DFT results

We ran rev-vdW-DF2 on NO adsorbed on Ru(0001) precovered with 1.9 (MeCp) per nm² (1.59 nm² cell) and found that its net Bader charge on the adsorbate is -0.78 e, its work function change on adsorption is 0.20 eV and its highest harmonic wavenumber of the adsorbate is 1327 cm-1.